DFT results

* BIn2P3 (space group I-4m2, tetragonal): mBEEF calculated largest Eg near the Fermi energy 0.783 eV, calculated occupied-unoccupied gap 0.783 eV
* Al4As7B3 (space group Imm2, orthorhombic): HSE06 hybrid DFT calculated largest Eg near the Fermi energy 1.414 eV, calculated occupied-unoccupied gap 1.414 eV